Simulation summary

PBEsol run on ScInN2 (space group Pmc21), (010) surface, 12.2 Å film finished: electron affinity χ = 4.08 eV
PBEsol+DMFT run on intermetallic TiIrGa5 (space group P4/mmm), silicon on the gallium site (SiGa) (11-fold site), 20% Si finished: largest local d moment surviving at long times in the paramagnet = 0.219 Bohr magnetons, maximum equal-time d-shell moment = 1.654 Bohr magnetons
HSE06 run on intermetallic FePd2Ni5 (space group Pbam), aluminum on the iron site (AlFe), 1 in 4 finished: DOS within ~0.4 eV of EF = 0.287 states/eV per atom, spin polarization P close to the Fermi level = -34.47 %, total spin magnetic moment of the cell = 29.99 Bohr magnetons, maximum site-projected spin moment = 3.626 Bohr magnetons
PBEsol run on SrLiTeF (space group P4/nmm) finished: V/N = 21.4 Å^3/atom
BEEF-vdW run on W3CoB3 (tungsten cobalt boride) (space group Cmcm), neutral boron monovacancy (VB) (9-fold site), 42-atom cell finished: DOS within ~0.4 eV of EF = 0.457 states/eV per atom
LDA run on ScHfP2 (scandium hafnium phosphide) (space group I41/amd), (1 1 0) slab, 3.7 Å film (remark: doubtful) finished: DOS within ~0.2 eV of EF = 0.512 states/eV per atom
PBEsol run on La3PSe2 (space group P-3m1), neutral nitrogen interstitial (N_i), 24-atom cell, from the pure elements (remark: doubtful) finished: E_f = -0.68 eV
OFR2 run on intermetallic AgCuAl4 (space group P3m1) finished: DOS within ~0.4 eV of EF = 0.314 states/eV per atom